Simulation summary

compound & symmetry & case & method & remark & result \\
\hline
ZrW2O8 & P213 & holes & r2SCAN + spin-orbit coupling & The holes are so heavy that they may hop rather than move in bands, which the calculation assumes & Seebeck coefficient α for a doping density of 1e+18/cm³ at 600 K 799 uV/K; Seebeck coefficient α for a doping density of 1e+19/cm³ at 600 K 600 uV/K; Seebeck coefficient α for a doping density of 1e+20/cm³ at 600 K 402 uV/K; Seebeck coefficient α for a doping density of 1e+21/cm³ at 600 K 200 uV/K \\
Bi$_{3}$SeS$_{3}$ & P2$_{1}$/m & n-type conduction & HSE06 + spin-orbit coupling & - & Seebeck coefficient α for a doping density of 1e+18/cm³ at 600 K -5 uV/K; Seebeck coefficient α for a doping density of 1e+19/cm³ at 600 K -4 uV/K; Seebeck coefficient α for a doping density of 1e+20/cm³ at 600 K -4 uV/K; Seebeck coefficient α for a doping density of 1e+21/cm³ at 600 K 1 uV/K \\
hydrophilite (calcium dichloride) & - & n-type conduction & HSE06 + spin-orbit coupling & - & Seebeck coefficient α for a doping density of 1e+18/cm³ at 600 K -600 uV/K; Seebeck coefficient α for a doping density of 1e+19/cm³ at 600 K -403 uV/K; Seebeck coefficient α for a doping density of 1e+20/cm³ at 600 K -220 uV/K; Seebeck coefficient α for a doping density of 1e+21/cm³ at 600 K -105 uV/K \\
K$_{2}$ScSi$_{4}$O$_{10}$F & I4/m & valence-band holes & r2SCAN + spin-orbit coupling & - & Seebeck coefficient α for a doping density of 1e+18/cm³ at 600 K 739 uV/K; Seebeck coefficient α for a doping density of 1e+19/cm³ at 600 K 541 uV/K; Seebeck coefficient α for a doping density of 1e+20/cm³ at 600 K 342 uV/K; Seebeck coefficient α for a doping density of 1e+21/cm³ at 600 K 143 uV/K \\
TiSn2O4 & P42/mbc & electrons & r2SCAN + spin-orbit coupling & The undoped crystal's own electrons and holes change the coefficient by 10 μV/K or more up to 10¹⁸ per cm³ at 900 K, and the second set's often at heavier doping and lower temperature too. Those values hang on the gap, and on giving electrons and holes the same relaxation time. r2SCAN usually makes a gap too narrow & Seebeck coefficient α for a doping density of 1e+18/cm³ at 600 K -713 uV/K; Seebeck coefficient α for a doping density of 1e+19/cm³ at 600 K -515 uV/K; Seebeck coefficient α for a doping density of 1e+20/cm³ at 600 K -321 uV/K; Seebeck coefficient α for a doping density of 1e+21/cm³ at 600 K -144 uV/K \\
Sr$_{3}$Ta$_{2}$O$_{8}$ & R-3m & n-type conduction & HSE06 + spin-orbit coupling & - & Seebeck coefficient α for a doping density of 1e+18/cm³ at 600 K -476 uV/K; Seebeck coefficient α for a doping density of 1e+19/cm³ at 600 K -281 uV/K; Seebeck coefficient α for a doping density of 1e+20/cm³ at 600 K -111 uV/K \\
rock-salt MgSe & Fm-3m & holes & r2SCAN + spin-orbit coupling & - & Seebeck coefficient α for a doping density of 1e+18/cm³ at 600 K 669 uV/K; Seebeck coefficient α for a doping density of 1e+19/cm³ at 600 K 472 uV/K; Seebeck coefficient α for a doping density of 1e+20/cm³ at 600 K 280 uV/K; Seebeck coefficient α for a doping density of 1e+21/cm³ at 600 K 124 uV/K \\
KAg$_{2}$PS$_{4}$ & I-42m & n-type conduction & HSE06 + spin-orbit coupling & - & Seebeck coefficient α for a doping density of 1e+18/cm³ at 600 K -412 uV/K; Seebeck coefficient α for a doping density of 1e+19/cm³ at 600 K -221 uV/K; Seebeck coefficient α for a doping density of 1e+20/cm³ at 600 K -76 uV/K \\
Sr4Al6O12Se & I-43m & holes & r2SCAN + spin-orbit coupling & The holes are so heavy that they may hop rather than move in bands, which the calculation assumes & Seebeck coefficient α for a doping density of 1e+18/cm³ at 600 K 789 uV/K; Seebeck coefficient α for a doping density of 1e+19/cm³ at 600 K 591 uV/K; Seebeck coefficient α for a doping density of 1e+20/cm³ at 600 K 392 uV/K; Seebeck coefficient α for a doping density of 1e+21/cm³ at 600 K 185 uV/K \\
LaRh3Si2 & P6/mmm & holes & r2SCAN + spin-orbit coupling & The undoped crystal's own electrons and holes change the coefficient by 10 μV/K or more up to 10²¹ per cm³ at 300 K, up to 10²¹ at 600 K and up to 10²¹ at 900 K, and the second set's often at heavier doping and lower temperature too. Those values, of which some even have their sign reversed, hang on the overlap, and on giving electrons and holes the same relaxation time & Seebeck coefficient α for a doping density of 1e+18/cm³ at 600 K 0 uV/K; Seebeck coefficient α for a doping density of 1e+19/cm³ at 600 K 0 uV/K; Seebeck coefficient α for a doping density of 1e+20/cm³ at 600 K 0 uV/K; Seebeck coefficient α for a doping density of 1e+21/cm³ at 600 K 2 uV/K \\
Ba$_{2}$CaIn$_{2}$As$_{4}$ & C2/m & n-type conduction & r2SCAN + spin-orbit coupling & The undoped crystal's own electrons and holes change the coefficient by 10 μV/K or more up to 10¹⁸ per cm³ at 600 K and up to 10¹⁹ at 900 K, and the second set's often at heavier doping and lower temperature too. Those values hang on the gap, and on giving electrons and holes the same relaxation time. r2SCAN usually makes a gap too narrow. HSE06 gives these bands a gap of 0.76 eV & Seebeck coefficient α for a doping density of 1e+18/cm³ at 600 K -361 uV/K; Seebeck coefficient α for a doping density of 1e+19/cm³ at 600 K -303 uV/K; Seebeck coefficient α for a doping density of 1e+20/cm³ at 600 K -153 uV/K; Seebeck coefficient α for a doping density of 1e+21/cm³ at 600 K -34 uV/K \\
Ag$_{3}$SbS$_{4}$ & I-42m & n-type conduction & HSE06 + spin-orbit coupling & - & Seebeck coefficient α for a doping density of 1e+18/cm³ at 600 K -370 uV/K; Seebeck coefficient α for a doping density of 1e+19/cm³ at 600 K -185 uV/K; Seebeck coefficient α for a doping density of 1e+20/cm³ at 600 K -65 uV/K \\